AuAsF6 (space group F-43m) was studied in hybrid DFT (HSE06), where its calculated least direct gap equals 3.66 eV, its calculated band gap with spin-orbit coupling equals 2.52 eV and its calculated least direct gap with spin-orbit coupling equals 3.03 eV. rhombohedral SrHgAl₂Br₈ (space group R-3) was studied in r2SCAN+SOC, where its valence spin splitting equals 0.00 meV, its valence spin splitting coefficient α equals 0.00 eV Å, its conduction spin splitting equals 0.00 meV and its conduction spin splitting coefficient α equals 0.00 eV Å. Within DFT (r2SCAN), α-quartz-type GaAsO4 (space group P3121) is found to have a quadrupole coupling size (As) of 8.09 MHz and a highest NQR line (As) of 4.37 MHz. Within DFT (r2SCAN), tetragonal Mg₅AgIn (space group P4/mmm) is found to have an interband ε2 (3 eV) of 5.1 and an interband ε2 (5 eV) of 1.0. Within DFT (r2SCAN), Pd3B (space group Imm2) is found to have a unscreened plasma energy of free electrons of 5.35 eV, a least unscreened plasma energy over polarisations of 4.87 eV, a plasmonic quality −ε1/ε2 at 633 nm of 0.45, a sunlight absorbed by an opaque piece of 37 %, a daylight through a 10 nm film of 28 % and a width of hyperbolic range of 0.00 eV. Within r2SCAN+rVV10, TbPuPBr2 (space group P3m1) is found to have a volume of 28 Å³/atom. orthorhombic Na₃Cd₂Cl₇ (space group Cmc2₁) was studied in r2SCAN shifted to the HSE06 gap, where its refractive index at long wavelengths equals 1.73, its electronic permittivity equals 2.98, its refractive index at 589 nm equals 1.76, its birefringence at long wavelengths equals 0.002, its birefringence at 589 nm equals 0.003 and its Abbe number equals 35. Within DFT (r2SCAN), monoclinic Zr₄Rh₃Ge (space group Pm) is found to have a bulk modulus of 153 GPa. monoclinic Ba₃In₂Si₄ (space group C2/m) was studied in DFT (r2SCAN), where its nearest neighbours (Si–Si) equals 2.54 Å, its nearest neighbours (In–Si) equals 2.66 Å and its nearest neighbours (Ba–Si) equals 3.20 Å. Within r2SCAN shifted to the HSE06 gap, monoclinic Na₄CuAuP₂ (space group C2/m) is found to have a refractive index at long wavelengths of 3.16, an electronic permittivity of 9.99, a refractive index at 589 nm of 2.41, a birefringence at long wavelengths of 1.296, a birefringence at 589 nm of 2.016 and an onset of direct absorption at 1 per μm of 1.34 eV. Within DFT (r2SCAN), YFeCo2 (space group R-3m) is found to have a log moment slope with log volume of 0.75 and a hydrostatic bulk modulus of 128 GPa. triclinic C₁₅H₁₁ClO₂ (space group P-1) was studied in r2SCAN+rVV10 shifted to the HSE06 gap, where its refractive index at long wavelengths equals 1.83, its electronic permittivity equals 3.37, its refractive index at 589 nm equals 1.89, its birefringence at long wavelengths equals 0.407, its birefringence at 589 nm equals 0.474 and its Abbe number equals 19.